compound, system, method, remark, result
gas-phase reaction Al(CH3CH(CH2)CH3)2(Me-amd) → Al(CH3NC(CH2)NCH3)(CH3CH(CH2)CH3) + CH3CH(CH3)CH3, "Me-amd: N,N'-dimethylacetamidinate", r2SCAN+rVV10//PBE0-D3(BJ), the same calculation in ωB97M-V missed its lab check on main-group barriers, enthalpy of activation at 298 K for a single step 228.4 kJ/mol
gas-phase reaction MoO2(Me-amd)2 + H2 → MoO2H(Me-amd) + HMe-amd, "Me-amd: N,N'-dimethylacetamidinato", ωB97M(2)//PBE0-D3(BJ), not checked against measurements, "Δ‡H (one step, 298 K, from separated reactants) 115.8 kJ/mol"
gas-phase reaction BEt3 + NH3 → BEt2(NH2) + C2H6, -, PBE0-D3(BJ), not checked against measurements; the barrier from the reactants' complex may be much higher, "Δ‡H (one step, 298 K, from separated reactants) 75.8 kJ/mol; entropy of activation at 298 K and 1 bar (elementary step, from separated reactants) -158 J/(mol K)"
the gas-phase reaction SeF2 + H2O → SeF(OH) + HF, -, ωB97M-V//PBE0-D3(BJ), not checked against measurements; the barrier from the reactants' complex may be much higher, "Δ‡H (one step, 298 K, from separated reactants) 106.4 kJ/mol; Gibbs free energy of activation at 298 K and 1 bar (one step, relative to separated reactants) 150 kJ/mol; Gibbs free energy of activation at 500 K and 1 bar (one step, relative to separated reactants) 180 kJ/mol; Gibbs free energy of activation at 700 K and 1 bar (one step, relative to separated reactants) 210 kJ/mol"